Compound & Space group & System & Method & Remark & Result \\
\hline
Cd$_3$SnS$_4$ & I$\bar{4}$2m, tetragonal & constrained to the Cd$_3$SnSe$_4$ lattice & DFT (LDA) & - & calculated smallest direct gap 1.580 eV \\
BaCa2As2 & P-3m1 & - & hybrid DFT (HSE06) & - & calculated band gap 2.1 eV \\
Zr$_2$GeC & R3m, rhombohedral & - & DFT (r2SCAN) & - & density of states within about 0.2 eV of the Fermi level 0.436 states/eV per atom; mean Fermi velocity 5.343 10⁵ m/s \\
ordered In$_{0.6}$Al$_{0.4}$P$_{0.4}$As$_{0.6}$ & R3m, rhombohedral & - & DFT (r2SCAN) & without LO-TO splitting & highest zone-center phonon frequency 434 cm⁻¹ \\
Sr$_4$NBiO & I4mm, tetragonal & - & DFT (r2SCAN) & - & hole mass (harmonic mean over directions) 0.375 m_e \\
Ba$_2$ScAuO$_6$ & Fm$\bar{3}$m, cubic & - & vdW-DF3-opt1 & - & Poisson's ratio (Hill average) 0.256; longitudinal speed of sound in a polycrystal 6.008 km/s; transverse speed of sound in a polycrystal 3.441 km/s; elastic Debye temperature 475.9 K \\
In3BiSb4O12 & P1 & - & DFT (r2SCAN) & doubtful: two programs disagree under PBEsol & lattice constant a 5.544 Å \\
ordered ZnS$_{0.25}$Se$_{0.75}$ & P3m1, trigonal & under biaxial strain of -1% in the (0001) plane & hybrid DFT (HSE06) & - & calculated smallest direct gap 2.451 eV; energy relative to the unstrained cell 1.879 meV/atom; mean in-plane stress, positive in tension -1.366 GPa \\
CsMgZn3As3 & Pmm2 & - & hybrid DFT (HSE06) & - & volume 25 Å³ per atom \\
In7P2As4Sb & R3m & - & GFN1-xTB (tight binding) & - & volume 28 Å³ per atom \\
BaAgGa$_3$ & I4mm, tetragonal & - & MS1 & - & formation energy -0.4 eV per atom \\
SrCuFeB2 & I-4m2 & - & DFT (r2SCAN) & - & formation energy 0.0 eV per atom \\